Calculated properties

crystal  system  functional  remark  Ga 1s BE shift (initial state only) vs. mean Ga BE of the defect-free film [eV]  initial-state Ga 1s core-level shift (CLS) from the same atom's binding energy in the pristine structure [eV]
amorphous In-Ga oxide (In:Ga = 2:1)  Ga atom (bonded to 5 O; 3.17 Å from the defect) at interstitial H (charge -1; as H on metal; nearest metals In at 2.0 Å, In at 2.0 Å, Ga at 3.0 Å, Ga at 3.2 Å and In at 3.5 Å)  r2SCAN  not checked against measurements; a learned potential made the glass; usually not the lowest form at this charge; includes a lasting rearrangement of the glass; without the cell's charged background, about 0.2 eV higher per unit of positive charge; with the core hole its sign may differ  -0.21  -0.03
amorphous InGaZnO4 of low density (5.24 g/cm³)  Ga atom (bonded to 5 O; 3.93 Å from the defect) at an O vacancy with one H 2.3 Å away (charge +1; as H on metal; the missing O was bonded to 1 In, 1 Ga and 1 Zn; the metals nearest to the vacant site are In at 2.1 Å, Zn at 2.4 Å, Ga at 3.3 Å, In at 3.5 Å and Zn at 3.7 Å)  r2SCAN  not checked against measurements; a learned potential made the glass; includes a lasting rearrangement of the glass; without the cell's charged background, about 0.2 eV higher per unit of positive charge; with the core hole its sign may differ  -0.02  0.01